Calculated properties

4H-SiC [P63mc], S on C's site next to interstitial C, on the hexagonal site of C, net spin 1 μB at charge +1 and 0 μB at charge 0, in a metastable form at charge 0 by HSE (remark: such barriers missed their lab check, and real ones can be far lower) → classical barrier for electron capture at charge state +1 (configuration-coordinate diagram) 1.59 eV, activation barrier for capture of an electron at charge +1, Marcus model 0.42 eV, Marcus activation energy for hole capture by the defect in charge state 0 0.59 eV
monoclinic zirconium dioxide, Ir_Zr center, total magnetic moment 2 μB for q = +1 and 1 μB for q = 0 by HSE (remark: the spin is unsure; the host also self-traps holes; from an extrapolated curve; such barriers missed their lab check, and real ones can be far lower) → height of the crossing point above the initial-state minimum in the configuration coordinate diagram, hole capture at q = 0 0.28 eV
GaN (gallium(III) nitride), In_Ga-V_Ga complex, total magnetic moment 1 μB for q = -2 and 0 μB for q = -3 by HSE (remark: such barriers missed their lab check, and real ones can be far lower) → classical barrier for electron capture at charge state -2 (configuration-coordinate diagram) 0.05 eV, activation barrier for capture of an electron at charge -2, Marcus model 0.07 eV, Marcus activation energy for hole capture by the defect in charge state -3 1.25 eV